DFT results

- Al2GaIn5P3Sb5 (Pm, #6): r2SCAN0 (remark: doubtful: it includes the strain energy of another functional's geometry) enthalpy of mixing ΔH_mix from the Pm end members In5Ga3P3Sb5 and In5Al3P3Sb5 0.001 meV/atom